First-principles data

Calculations on InGaZnO4 in the R3m structure with 2.78% S occupancy of the O positions (dopant density 1.4×10²¹ cm⁻³) (layered host with Ga and Zn in separate planes, neutral periodic dopants, site surrounded by 1 Ga and 3 Zn, undoped r2SCAN lattice kept, Wyckoff site symmetry m, no SOC) with HSE06 on r2SCAN geometries (remark: not checked against measurements; another form is close in energy, and other methods may prefer it) yield an impurity scattering potential for electrons (rms matrix element times cell volume) at q = 0.73 Å⁻¹ and 1.51 eV from the conduction band edge of 18 eV Å³.
Calculations on a Si–vacancy defect pair (SiGa–VAs) in zinc-blende gallium arsenide in F-43m, no. 216 (charge +1, spin 1/2, about Cs symmetry, nucleus: Ga with 4 As at 2.44 to 2.49 Å, 4.04 Å from the atom with the most spin, mean of 2 alike) with DD-PBE0 on HSE06 geometries (remark: this charge is never the stable one; the isotropic part lacks core polarization) yield a ⁶⁹Ga isotropic hyperfine coupling of 75.2 MHz and a ⁶⁹Ga anisotropic hyperfine parameter b (A∥ = a + 2b) of 7.94 MHz.
With transition-state theory with Eckart tunneling on ωB97M-V//ωB97X-D3(BJ), we obtain for the protonolysis reaction Ta(CH3)3Cl2(g) + HCl(g) → Ta(CH3)2Cl3(g) + CH4(g) (remark: this method missed its lab check on rates) a log10 of the fraction of collisions leading to reaction at 100 °C (high-pressure limit) of -9.1, a log10 of the fraction of collisions leading to reaction at 200 °C (high-pressure limit) of -8.0, a log10 of the fraction of collisions leading to reaction at 300 °C (high-pressure limit) of -7.3 and a log10 of the fraction of collisions leading to reaction at 400 °C (high-pressure limit) of -6.7.
Calculations on the recoil ejection of SiHCl2 from the surface of Si(110) with an on-top H monolayer (one per top Si) plus an additional 2.4 HCl per nm² (1.25 nm² cell, 0 K, initial velocity along the outward normal given to the whole SiHCl2 unit, which is anchored by 1 Si-Si bond and whose Si sits 1.19 Å below the top atom) with HSE06 on r2SCAN geometries (remark: the same calculation in r2SCAN missed its lab check on differences between elements' cohesive energies) yield an E_removal (neutral SiHCl2 to infinite separation, unrelaxed) of 3.05 eV.
With LAK on r2SCAN geometries, we obtain for an O atom (bonded to 3 In and 1 Zn; 3.46 Å from the defect) at an O vacancy (charge +2; the missing O was bonded to 4 In; nearest metals In at 2.1 Å, In at 2.3 Å, In at 2.5 Å, In at 2.6 Å and In at 3.3 Å) in amorphous In-Zn oxide (In:Zn = 2:1) (remark: such values missed their lab check; a learned potential made the glass) a ¹⁷O quadrupole coupling constant (C_Q) of 2.28 MHz.
Calculations on the formation of [Cr(C2H8N2)2(H2O)2]³⁺ from [Cr(C2H8N2)(H2O)4]³⁺ and C2H8N2 in aqueous solution with release of 2 H2O (ligand, in any protonation state: ethylenediamine) with ωB97M-V/SMD//B3LYP-D4 with no outer waters (remark: this method missed its lab check; the method's mean absolute error on like measurements is 9.3 log units) yield a binding constant expressed as log10 K at 25 °C of 15.9 and a ΔG°_rxn(25 °C) of -90.6 kJ mol⁻¹.
With BEEF-vdW on rev-vdW-DF2 geometries, we obtain for an ordered monolayer of the phosphonic acid C11H26NO3P (R-PO(OH)2 → RPO3H* + ½ H2, R = 11-aminoundecyl) on adsorbate-free Ni(111) surface (surface density 3.85 molecules per nm², 1 in each cell) (remark: this kind of calculation missed its lab check; such changes were mostly too negative) a work function change upon coating of -1.58 eV.
With optB88-vdW//rev-vdW-DF2, we obtain for Ru(CO)5 adsorbed on Ru(0001) precovered with 7.5 NH per nm² (1.59 nm² cell) (remark: the same calculation in rev-vdW-DF2 missed its lab check on clean surfaces; a ligand is bound by another atom than usual; an adsorbed state may be short-lived; it may split as it lands; the layer has a lower arrangement that the search missed) an energy of adsorption (negative = exothermic) of -4.18 eV and a change in E_ads with respect to the pristine surface (positive = less strongly bound) of 0.14 eV.
With PBEsol on HSE06 geometries, we obtain for a F–La defect pair (FO–LaZr) in HZO in Pc, no. 7 (polar orthorhombic phase, Hf and Zr in alternate (001) planes, charge +1, spin 1/2, on the O site with 2 Hf and 1 Zr at a mean 2.11 Å, about C1 symmetry, nucleus: F with 2 Hf at 2.11 to 2.19 Å and 1 La at 2.47 Å, part of the defect, 3.42 Å from the atom with the most spin) (remark: a lower, rearranged state exists; in a test radical the isotropic part was over 25% off the all-electron value) an a_iso(¹⁹F) of 0.53 MHz and a ¹⁹F dipolar hyperfine coupling T (A∥ = A_iso + 2T) of 1.10 MHz.
Calculations on one Ar atom in amorphous ZrSiO4 with rev-vdW-DF2 on r2SCAN+rVV10 geometries (remark: not checked against measurements; a learned potential made the glass) yield an E(host + gas) − E(host) − E(free gas) at the most stable site (median of 5 cells) of 0.40 eV.
With r2SCAN-D4//ωB97X-D3(BJ), we obtain for dissociative ionization of gaseous Sc(CMe3)Cl2 by electron impact, giving neutral ScCl2, the tert-butyl cation and 2 outgoing electrons (remark: not checked against measurements) a thermochemical reaction threshold ΔE(0 K) of 9.31 eV.
Calculations on interstitial P (P_i) diffusion in orthorhombic titanium monosilicide in Pnma, no. 62 (fastest diffusion direction [010], 1 bar P2, dilute limit assumed, compound formation neglected) with r2SCAN+rVV10 + harmonic transition-state theory on rescaled r2SCAN geometries and vibrations (remark: not checked against measurements) yield a log10 P (permeability in atoms/m/s, T = 100 °C) of -29.1, a log10 P (permeability in atoms/m/s, T = 400 °C) of -8.5 and a log10 P (permeability in atoms/m/s, T = 800 °C) of 1.1.